Calculated properties

yttrium aluminum garnet (Y3Al5O12), iridium-on-aluminum substitution, at the 16a Wyckoff position with 6 O nearest neighbours, average distance 1.92 Å | r2SCAN meta-GGA (remark: the spin is unsure) | local magnetic moment on the Ir atom in charge state +3, within its PAW sphere 1.57 Bohr magnetons | local magnetic moment on the Ir atom in charge state +2, within its PAW sphere 1.21 Bohr magnetons | local magnetic moment on the Ir atom in charge state +1, within its PAW sphere 0.70 Bohr magnetons